formula; space group; theory; remark; formation energy [eV atom⁻¹]
Ti₃ZrB₄; Pmm2, orthorhombic; LAK; doubtful: it includes the strain energy of another functional's geometry; -0.78
KPt2Se3; R-3m; SCAN; doubtful: it includes the strain energy of another functional's geometry; -0.77
CdNa₂Cs₂P₂; R3̄m, rhombohedral; optB88-vdW; -; -0.44
CdTi₂C MAX phase; -; r²SCAN; -; -0.66